Computed values

ZrIn (P4/mmm) by r2SCAN meta-GGA → mass density 7.80 g/cm3, formation energy ΔEcp relative to the most competing phases -52 meV/atom, cohesive energy 4.48 eV atom⁻¹, N(EF) 0.58 per eV per atom
K4Ra2SnAs4 (P63cm) by r²SCAN+rVV10 → mass density 4.32 g/cm3, formation energy ΔEcp relative to the most competing phases -27 meV/atom, cohesive energy 2.88 eV atom⁻¹